Simulation summary

r2SCAN gives the tetragonal P42/nmc phase of HfO2 with Gd (12.5% of cation sites) and Ge (6.25% of cation sites), charge-balanced by vacancies on 3.12% of the O sublattice (stress-free, one quasi-random Hf26Gd4Ge2O62 cell) (remark: the same calculation in r2SCAN+rVV10 missed its lab check; the tetragonal cell is distorted, and is tetragonal only on average) a mean static permittivity (at fixed strain) of 33.9, a lowest principal static permittivity (at fixed strain) of 25.8, a middle principal static permittivity (at fixed strain) of 33.8 and a highest principal static permittivity (at fixed strain) of 42.1.
r2SCAN+rVV10 gives monoclinic (P21/c) Hf0.5Zr0.5O2 with uncompensated vacancies on 1.56% of the O sites (clamped to the polar phase's (111) plane at -2% biaxial strain, in its own lowest orientation, one quasi-random Hf16Zr16O63 cell) (remark: not checked against measurements; the monoclinic phase is strongly distorted) a mean static permittivity (at fixed strain) of 21.1, a static permittivity normal to the film (at fixed strain, with its long axis at about 55° to the film's normal, its twofold axis at about 55° to the film's normal and the normal within its acute angle) of 20.0, a mean optical permittivity of 4.89, a lowest principal static permittivity (at fixed strain) of 15.7, a middle principal static permittivity (at fixed strain) of 20.6 and a highest principal static permittivity (at fixed strain) of 27.1.
PBEsol gives monoclinic (P21/c) HfO2 with Ba on 3.12% of the cation sites and compensating vacancies on 1.56% of the O sites (stress-free, one quasi-random Hf31BaO63 cell) a mean static permittivity (at fixed strain) of 18.6, a lowest principal static permittivity (at fixed strain) of 15.4, a middle principal static permittivity (at fixed strain) of 19.7 and a highest principal static permittivity (at fixed strain) of 20.7.
PBEsol gives m-ZrO2 (space group P21/c) with substitutional Al at 6.25% and Ge at 3.12% of cation sites plus charge-compensating vacancies at 1.56% of O sites (stress-free, one quasi-random Zr29Al2GeO63 cell) a mean static permittivity (at fixed strain) of 20.2, a lowest principal static permittivity (at fixed strain) of 17.6, a middle principal static permittivity (at fixed strain) of 20.6 and a highest principal static permittivity (at fixed strain) of 22.3.
LDA predicts that rutile TiO2 ((001) film clamped to the lattice of MoO2, space group I-4, the ideal rutile cell's axes a ≤ b, single domain at 0 K and fixed strain) (remark: the same calculation in r2SCAN+rVV10 missed its lab check; undoped rutile TiO2 comes out much too soft) has a mean static permittivity of 63.5, a static permittivity normal to the film of 94.3, a static permittivity along a of 48.0, a static permittivity along b of 48.0 and a static permittivity along c of 94.3.
PBEsol predicts that polar orthorhombic (Pca21) ZrO2 with Ni on 9.38% of the cation sites and compensating vacancies on 4.69% of the O sites (stress-free, one quasi-random Zr29Ni3O61 cell) has a mean static permittivity (at fixed strain) of 30.5, a static permittivity along the long axis a (at fixed strain) of 23.4, a static permittivity along b (at fixed strain) of 27.6 and a static permittivity along the polar axis c (at fixed strain) of 40.7.
r2SCAN gives Hf0.5Zr0.5O2:Mg (3.12 cat%) in the monoclinic P21/c phase with compensating V_O on 1.56% of sites (clamped to the polar phase's (001) plane at +3% biaxial strain, in its own lowest orientation, one quasi-random Zr16Hf15MgO63 cell) (remark: not checked against measurements) a mean static permittivity (at fixed strain) of 19.1, a static permittivity normal to the film (at fixed strain, with its long axis in the film's plane and its twofold axis in the film's plane) of 20.8, a mean optical permittivity of 4.62, a lowest principal static permittivity (at fixed strain) of 16.4, a middle principal static permittivity (at fixed strain) of 20.1 and a highest principal static permittivity (at fixed strain) of 21.0.
r2SCAN+rVV10 gives Pca2₁ HfO2 with 18.8% Al on cation sites, compensated by vacancies on 4.69% of O sites (stress-free, one quasi-random Hf26Al6O61 cell) (remark: the polar phase is strongly distorted) a mean static permittivity (at fixed strain) of 25.7, a static permittivity along the long axis a (at fixed strain) of 18.5, a static permittivity along b (at fixed strain) of 24.5 and a static permittivity along the polar axis c (at fixed strain) of 34.2.